First-principles data

Within GGA-PBEsol, a cluster of 6 Bi atoms on the clean β-Si3N4(0001) surface (best structure from the search, no reaction with the substrate) (remark: the same calculation in r2SCAN+rVV10 missed its lab check; a larger cell may hold a lower, longer shape; the surface is metastable, as it has a lower form) is found to have an energy released per atom when isolated adatoms aggregate into the cluster (positive if exothermic) of 0.82 eV, a dissociation energy for loss of one atom as an isolated adatom of 1.52 eV, an average energy per atom needed to remove all atoms of the cluster from the surface to vacuum as free atoms of 3.90 eV, a dissociation energy into adsorbed 4-atom and 2-atom clusters of 0.40 eV and a dissociation energy into adsorbed 3-atom and 3-atom clusters of 0.29 eV.